At the HSE06 level, Fr2Ga2Sb2O [C2/m, No. 12] shows a ⟨dNN⟩ (Sb site, 3-fold coordination) of 2.752 Å. According to r2SCAN, BaAs2Sb [C2/m] has a ⟨dNN⟩ (Sb site, 3-fold coordination) of 2.682 Å. At the r2SCAN level, AlB3N3Sb [Cm, No. 8] shows a ⟨dNN⟩ (Sb site, 3-fold coordination) of 2.669 Å.